crystal  space group  system  functional  remark  result
Al₅Ti₃  Pmmm  Sn_Al (site 1 of 4), sublattice concentration 1/20  PBEsol  -  lattice constant a 3.901 Å; lattice constant b 4.006 Å; lattice constant c 8.090 Å; mean distance from the doped site to its 12 nearest neighbours 2.874 Å; change in volume per atom 1.037 %
Al5P4As  R3m  -  SevenNet-l3i5 (machine-learned potential)  -  shear modulus (Hill average) 39.34 GPa; Young's modulus (Hill average) 101.9 GPa; elastic constant C11 146.2 GPa; elastic constant C12 57.89 GPa; elastic constant C13 45.80 GPa; elastic constant C33 153.8 GPa
Fe₂SeTe (11-20) surface  P-6m2  6.0 Å thick  PBE  -  work function 5.0 eV
PdPtGeSi (010) surface  Pmc2₁  18.3 Å thick  PET-OMAD-S (machine-learned potential)  -  surface energy 1.7 J/m2
Al2Ga2As3Sb  Pmm2  -  GFN1-xTB (tight binding)  -  bulk modulus 61 GPa
ditungsten carbide (W₂C)  P-31m  -  PBE  -  density of states within about 0.4 eV of the Fermi level 0.557 states/eV per atom
GaInSe₂  R3m  isolated sheet, 2-layer stack  PBE+D3  doubtful  electron affinity 4.7 eV
Ga3AlAs4  R3m  (11-20) surface, 10.0 Å film  HSE06+D3(BJ)-ATM  -  electron affinity 4.1 eV